DD-RSH-CAM+SOC run on Mg3Te2Se (space group Immm, #71) finished: calculated direct band gap = 1.278 eV
DFT (r2SCAN) run on RbAlO2 (space group I-42d) finished: calculated direct band gap = 4.742 eV